8-formula-unit SrTiO3 perovskite supercell with 4 Ca substituted for Sr, one quasi-random cell, (001) film at -2% biaxial strain, space group P42mc, pseudocubic axes a ≤ b
functional: r2SCAN+rVV10
remark: not checked against measurements; for one orientation of the dopants
lattice parameter a: 3.790 angstrom
lattice constant b: 3.790 angstrom
c-axis lattice constant: 4.010 angstrom
volume per f.u.: 57.61 Å³